DFT results

Br5 Cd1 I1 In1 Rb1 (P1, triclinic); HSE06; atomic volume: 39.1 Å^3/atom